Calculated properties

the gas-phase dissociation n-C4F9 → 1-C4F8 + F, parent molecule: nonafluorobutyl radical
functional: PBE0-D3(BJ)//ωB97X-D3(BJ)
remark: not checked against measurements
BDE(0 K): 2.47 eV